gas-phase reaction TeCl(NEtMe) → TeCl + NEtMe; a collision-limit estimate on ωB97M-V//PBE0-D3(BJ) (remark: not checked against measurements; spin-orbit coupling is treated only roughly); maximum possible log10 k∞ at 200 °C, k∞ in s⁻¹: -1.9; maximum possible log10 k∞ at 300 °C, k∞ in s⁻¹: 1.7; maximum possible log10 k∞ at 400 °C, k∞ in s⁻¹: 4.2
gas-phase reaction YCp2Me → YCp2 + Me; a collision-limit estimate on r²SCAN-D4//PBE0-D3(BJ) (remark: not checked against measurements); maximum possible log10 k∞ at 200 °C, k∞ in s⁻¹: -11.9; maximum possible log10 k∞ at 300 °C, k∞ in s⁻¹: -6.7; maximum possible log10 k∞ at 400 °C, k∞ in s⁻¹: -3.1
gas-phase reaction ZnMe(CF3) → ZnMe + CF3; a collision-limit estimate on ωB97M(2)//PBE0-D3(BJ) (remark: not checked against measurements); maximum possible log10 k∞ at 200 °C, k∞ in s⁻¹: -16.9; maximum possible log10 k∞ at 300 °C, k∞ in s⁻¹: -10.8; maximum possible log10 k∞ at 400 °C, k∞ in s⁻¹: -6.5
the gas-phase reaction SiF3(OAc) → SiF3 + OAc; a collision-limit estimate on PBE0-D3(BJ) (remark: not checked against measurements); maximum possible log10 k∞ at 200 °C, k∞ in s⁻¹: -34.7; maximum possible log10 k∞ at 300 °C, k∞ in s⁻¹: -25.2; maximum possible log10 k∞ at 400 °C, k∞ in s⁻¹: -18.6
gas-phase reaction AlH2(NEt2) → AlH(NEt2) + H; a collision-limit estimate on CCSD(T)//PBE0-D3(BJ) (remark: not checked against measurements); maximum possible log10 k∞ at 200 °C, k∞ in s⁻¹: -22.8; maximum possible log10 k∞ at 300 °C, k∞ in s⁻¹: -15.8; maximum possible log10 k∞ at 400 °C, k∞ in s⁻¹: -11.0
the gas-phase reaction [GaCl2(NMe2)]2 → 2 GaCl2(NMe2); a collision-limit estimate on ωB97M(2)//PBE0-D3(BJ) (remark: not checked against measurements); maximum possible log10 k∞ at 200 °C, k∞ in s⁻¹: -6.1; maximum possible log10 k∞ at 300 °C, k∞ in s⁻¹: -1.5; maximum possible log10 k∞ at 400 °C, k∞ in s⁻¹: 1.7
the gas-phase reaction InCl3(PH3) → InCl3 + PH3; a collision-limit estimate on ωB97M(2)//PBE0-D3(BJ) (remark: not checked against measurements); maximum possible log10 k∞ at 200 °C, k∞ in s⁻¹: 9.3; maximum possible log10 k∞ at 300 °C, k∞ in s⁻¹: 10.7; maximum possible log10 k∞ at 400 °C, k∞ in s⁻¹: 11.6
gas-phase reaction CoEt(CO)4 → CoEt(CO)3 + CO; a collision-limit estimate on CCSD(T)//PBE0-D3(BJ) (remark: not checked against measurements; a large T1 diagnostic); maximum possible log10 k∞ at 200 °C, k∞ in s⁻¹: 7.8; maximum possible log10 k∞ at 300 °C, k∞ in s⁻¹: 9.5; maximum possible log10 k∞ at 400 °C, k∞ in s⁻¹: 10.7
the gas-phase reaction Ni(CO)3(PF3) → Ni(CO)2(PF3) + CO; a collision-limit estimate on ωB97M-V//PBE0-D3(BJ) (remark: not checked against measurements; unsure, as CCSD(T) disagrees); maximum possible log10 k∞ at 200 °C, k∞ in s⁻¹: 6.8; maximum possible log10 k∞ at 300 °C, k∞ in s⁻¹: 8.9; maximum possible log10 k∞ at 400 °C, k∞ in s⁻¹: 10.3
gas-phase reaction SnMe3(OiPr) → SnMe2(OiPr) + Me; a collision-limit estimate on CCSD(T)//PBE0-D3(BJ) (remark: not checked against measurements); maximum possible log10 k∞ at 200 °C, k∞ in s⁻¹: -13.5; maximum possible log10 k∞ at 300 °C, k∞ in s⁻¹: -7.9; maximum possible log10 k∞ at 400 °C, k∞ in s⁻¹: -4.0
gas-phase reaction WO(OtBu)4 → WO(OtBu)3 + OtBu; a collision-limit estimate on ωB97M-V//PBE0-D3(BJ) (remark: not checked against measurements); maximum possible log10 k∞ at 200 °C, k∞ in s⁻¹: -15.9; maximum possible log10 k∞ at 300 °C, k∞ in s⁻¹: -9.3; maximum possible log10 k∞ at 400 °C, k∞ in s⁻¹: -4.7
gas-phase reaction ReH(CO)5 → Re(CO)5 + H; a collision-limit estimate on ωB97M-V//PBE0-D3(BJ) (remark: not checked against measurements); maximum possible log10 k∞ at 200 °C, k∞ in s⁻¹: -18.1; maximum possible log10 k∞ at 300 °C, k∞ in s⁻¹: -12.0; maximum possible log10 k∞ at 400 °C, k∞ in s⁻¹: -7.8